Computed values

A (101) film of WRh3Al2 (about 11 Å thick ({301} on the underlying tetragonal axes)) was studied in PBEsol, where its WF equals 4.11 eV. monoclinic NiCu2Sn4(001) (C2/m, monoclinic) (5.1 Å thick film) was studied in r²SCAN+rVV10 (remark: doubtful), where its WF equals 4.42 eV. Within HSE06, rhombohedral Ca4Pt3(10-11) (R-3m, rhombohedral) (8.3 Å thick film) is found to have a WF of 2.41 eV. Within HSE12s, tetragonal RhPt(110) (I4_1/amd, tetragonal) (6.8 Å thick film) is found to have a WF of 4.77 eV. Within HISS, rhombohedral Sc3C(11-20) (R-3m, rhombohedral) (8.2 Å thick film) is found to have a WF of 3.06 eV. Within HSE06, the (110) surface of Ti3FeN (Cmcm) (8.6 Å film) is found to have a WF of 2.95 eV. Within PBEsol, tetragonal Ba2Ag(110) (I4/mmm, tetragonal) (11.5 Å thick film) is found to have a WF of 2.39 eV. rhombohedral Hf2GaN(11-20) (R3m, rhombohedral) (7.9 Å thick film) was studied in r2SCAN, where its WF equals 3.36 eV. Within PBEsol, tetragonal VRh3Ga2(110) (P4/mmm, tetragonal) (6.0 Å thick film) is found to have a WF of 4.69 eV. Within EV93, tetragonal AuCuIn4(101) (P4/mmm, tetragonal) (7.4 Å thick film) is found to have a WF of 3.42 eV. Within HISS, orthorhombic Sc2Ag3Ga2(110) (Cmmm, orthorhombic) (12.0 Å thick film) (remark: doubtful: the differences between the cells may be largely numerical noise or rounding) is found to have a WF of 3.85 eV. hexagonal MoNi5(10-10) (P-62m, hexagonal) (3.8 Å thick film) was studied in PBEsol, where its WF equals 4.97 eV. monoclinic Ir7Rh3(110) (C2/m, monoclinic) (11.0 Å thick film) was studied in LDA, where its WF equals 5.66 eV. Within HSE12s+SOC, orthorhombic TaCuGe(001) (Pnma, orthorhombic) (11.1 Å thick film) is found to have a WF of 4.31 eV. Within PBEsol, the (11-20) surface of ScNbC2 (P63/mmc) (8.0 Å film) is found to have a WF of 3.63 eV. Within PBEsol, rhombohedral CoCu5Sn6(11-20) (R-3, rhombohedral) (10.6 Å thick film) is found to have a WF of 4.39 eV. Within HSE06, the (100) surface of Nb6PtGa (I4/mmm) (9.5 Å film) is found to have a WF of 4.58 eV. orthorhombic Ir2Si(100) (Pnma, orthorhombic) (10.5 Å thick film) was studied in LDA, where its WF equals 5.02 eV. monoclinic Mg6InGa5(010) (C2/m, monoclinic) (19.3 Å thick film) was studied in HSEsol, where its WF equals 3.85 eV. hexagonal Ru5Ir(10-10) (P-62m, hexagonal) (12.1 Å thick film) was studied in PBEsol, where its WF equals 4.48 eV. orthorhombic WRhPt(100) (Imm2, orthorhombic) (6.8 Å thick film) was studied in HSE06, where its WF equals 4.64 eV. tetragonal SrAu2P(100) (I-4m2, tetragonal) (8.7 Å thick film) was studied in rVV10, where its WF equals 3.78 eV. Within HSE06, tetragonal Hf2ZrNi(110) (P4/mmm, tetragonal) (11.2 Å thick film) is found to have a WF of 3.69 eV. The (001) surface of Au2Ag8In (C2/m) (6.2 Å film) was studied in AM05, where its WF equals 4.17 eV.